{"formula": "TiMo6Se8", "sg": "P-1, #2", "xc": "r²SCAN", "net spin moment [μB per atom]": 0.00}